Simulation summary

[PBEsol] triclinic ordered Sn0.5Si0.5F3 (space group P1, no. 1) (remark: without LO-TO splitting): highest phonon wavenumber at q = 0 (without LO–TO splitting) = 715 1/cm
[r²SCAN+rVV10] tetragonal LaBiO2Te (space group P4/nmm, no. 129) (remark: without LO-TO splitting): highest phonon wavenumber at q = 0 (without LO–TO splitting) = 504 1/cm
[r²SCAN] monoclinic Li6Zr4S11 (space group C2/m, no. 12) (remark: without LO-TO splitting): highest phonon wavenumber at q = 0 (without LO–TO splitting) = 381 1/cm
[r²SCAN+rVV10] rhombohedral Na3AuS2 (space group R-3c, no. 167) (remark: without LO-TO splitting): highest phonon wavenumber at q = 0 (without LO–TO splitting) = 366 1/cm